{"compound": "orthorhombic ZrSn₂", "space_group": "Fddd", "system": "r2SCAN-relaxed structure, a < b < c", "method": "LAK", "ballistic-limit conductance per cross-sectional area, current crossing the (001) plane [×10¹⁵ S/m²]": 0.368, "ballistic-limit conductance per cross-sectional area, current crossing the (100) plane [×10¹⁵ S/m²]": 0.449, "ballistic-limit conductance per cross-sectional area, current crossing the (010) plane [×10¹⁵ S/m²]": 0.393, "ballistic-limit conductance per cross-sectional area, current crossing the (110) plane [×10¹⁵ S/m²]": 0.433, "ballistic-limit conductance per cross-sectional area, current crossing the (101) plane [×10¹⁵ S/m²]": 0.425, "ballistic-limit conductance per cross-sectional area, current crossing the (011) plane [×10¹⁵ S/m²]": 0.413}
{"compound": "L21 ScCu₂In", "system": "r2SCAN-optimized geometry", "method": "DFT (PBEsol)", "ballistic-limit conductance per cross-sectional area, current crossing the (001) plane [×10¹⁵ S/m²]": 0.542, "ballistic-limit conductance per cross-sectional area, current crossing the (110) plane [×10¹⁵ S/m²]": 0.552, "ballistic-limit conductance per cross-sectional area, current crossing the (111) plane [×10¹⁵ S/m²]": 0.590}
{"compound": "hexagonal CaCu₅", "space_group": "P6/mmm", "method": "LAK", "remark": "not checked against measurements", "ballistic-limit conductance per cross-sectional area, current crossing the (0001) plane [×10¹⁵ S/m²]": 0.921, "ballistic-limit conductance per cross-sectional area, current crossing the (101̄0) plane [×10¹⁵ S/m²]": 0.653, "ballistic-limit conductance per cross-sectional area, current crossing the (112̄0) plane [×10¹⁵ S/m²]": 0.675, "ballistic-limit conductance per cross-sectional area, current crossing the (101̄1) plane [×10¹⁵ S/m²]": 0.874, "average Sharvin conductance per unit area over all plane orientations [×10¹⁵ S/m²]": 0.783}
{"compound": "orthorhombic Ba₃Pt₄Al₄", "space_group": "Cmcm", "system": "after r2SCAN structural relaxation, unit cell with b < a < c", "method": "DFT (PBEsol)", "ballistic-limit conductance per cross-sectional area, current crossing the (001) plane [×10¹⁵ S/m²]": 0.295, "ballistic-limit conductance per cross-sectional area, current crossing the (100) plane [×10¹⁵ S/m²]": 0.276, "ballistic-limit conductance per cross-sectional area, current crossing the (010) plane [×10¹⁵ S/m²]": 0.218, "ballistic-limit conductance per cross-sectional area, current crossing the (110) plane [×10¹⁵ S/m²]": 0.250, "ballistic-limit conductance per cross-sectional area, current crossing the (101) plane [×10¹⁵ S/m²]": 0.290, "ballistic-limit conductance per cross-sectional area, current crossing the (011) plane [×10¹⁵ S/m²]": 0.258}
{"compound": "orthorhombic Ta₃S₂", "space_group": "Aem2", "system": "DFT-r2SCAN optimised structure, c0 < a0 < b0", "method": "r²SCAN with spin–orbit coupling", "remark": "its Fermi surface is small, so slight doping could change this greatly", "ballistic-limit conductance per cross-sectional area, current crossing the (001) plane [×10¹⁵ S/m²]": 0.0234, "ballistic-limit conductance per cross-sectional area, current crossing the (100) plane [×10¹⁵ S/m²]": 0.0271, "ballistic-limit conductance per cross-sectional area, current crossing the (010) plane [×10¹⁵ S/m²]": 0.0119, "ballistic-limit conductance per cross-sectional area, current crossing the (110) plane [×10¹⁵ S/m²]": 0.0257, "ballistic-limit conductance per cross-sectional area, current crossing the (101) plane [×10¹⁵ S/m²]": 0.0261, "ballistic-limit conductance per cross-sectional area, current crossing the (011) plane [×10¹⁵ S/m²]": 0.0228}
{"compound": "NbPt3", "space_group": "Pmmn", "system": "r2SCAN structure, axes a < c < b", "method": "HSE06 hybrid DFT", "ballistic-limit conductance per cross-sectional area, current crossing the (111) plane [×10¹⁵ S/m²]": 0.469}
{"compound": "KHg2-type SrAl₂", "system": "r2SCAN-relaxed structure, a < c < b", "method": "DFT (PBEsol)", "ballistic-limit conductance per cross-sectional area, current crossing the (111) plane [×10¹⁵ S/m²]": 0.208}
{"compound": "HgPt2Se3", "space_group": "P-3m1", "system": "r2SCAN structure", "method": "HSE06 hybrid DFT", "remark": "this method found a gap on its coarse mesh, which may be false", "ballistic-limit conductance per cross-sectional area, current crossing the (0001) plane [×10¹⁵ S/m²]": 0.0789, "ballistic-limit conductance per cross-sectional area, current crossing the (101̄0) plane [×10¹⁵ S/m²]": 0.0983, "ballistic-limit conductance per cross-sectional area, current crossing the (112̄0) plane [×10¹⁵ S/m²]": 0.0985, "ballistic-limit conductance per cross-sectional area, current crossing the (101̄1) plane [×10¹⁵ S/m²]": 0.0875}
{"compound": "orthorhombic TaOsTe₄", "space_group": "Pmn2₁", "system": "r2SCAN-relaxed structure, a < b < c", "method": "r²SCAN with spin–orbit coupling", "remark": "without dispersion, so weakly bound layers or chains may lie too far apart", "ballistic-limit conductance per cross-sectional area, current crossing the (001) plane [×10¹⁵ S/m²]": 0.0369, "ballistic-limit conductance per cross-sectional area, current crossing the (100) plane [×10¹⁵ S/m²]": 0.210, "ballistic-limit conductance per cross-sectional area, current crossing the (010) plane [×10¹⁵ S/m²]": 0.0736, "ballistic-limit conductance per cross-sectional area, current crossing the (110) plane [×10¹⁵ S/m²]": 0.202, "ballistic-limit conductance per cross-sectional area, current crossing the (101) plane [×10¹⁵ S/m²]": 0.203, "ballistic-limit conductance per cross-sectional area, current crossing the (011) plane [×10¹⁵ S/m²]": 0.0638}
{"compound": "TaGa3", "space_group": "I4/mmm", "system": "r2SCAN structure", "method": "HSE06 hybrid DFT", "ballistic-limit conductance per cross-sectional area, current crossing the (001) plane [×10¹⁵ S/m²]": 0.142, "ballistic-limit conductance per cross-sectional area, current crossing the (100) plane [×10¹⁵ S/m²]": 0.141, "ballistic-limit conductance per cross-sectional area, current crossing the (110) plane [×10¹⁵ S/m²]": 0.138, "ballistic-limit conductance per cross-sectional area, current crossing the (101) plane [×10¹⁵ S/m²]": 0.144, "ballistic-limit conductance per cross-sectional area, current crossing the (111) plane [×10¹⁵ S/m²]": 0.140}
{"compound": "hexagonal MgGa₂", "space_group": "P6₃/mmc", "system": "r2SCAN-optimized geometry", "method": "r2SCAN meta-GGA", "ballistic-limit conductance per cross-sectional area, current crossing the (0001) plane [×10¹⁵ S/m²]": 0.357, "ballistic-limit conductance per cross-sectional area, current crossing the (101̄0) plane [×10¹⁵ S/m²]": 0.452, "ballistic-limit conductance per cross-sectional area, current crossing the (112̄0) plane [×10¹⁵ S/m²]": 0.466, "ballistic-limit conductance per cross-sectional area, current crossing the (101̄1) plane [×10¹⁵ S/m²]": 0.444}
{"compound": "orthorhombic Zr₂Al₃", "space_group": "Fdd2", "system": "DFT-r2SCAN optimised structure, c0 < a0 < b0", "method": "HSE06 hybrid DFT", "ballistic-limit conductance per cross-sectional area, current crossing the (111) plane [×10¹⁵ S/m²]": 0.422}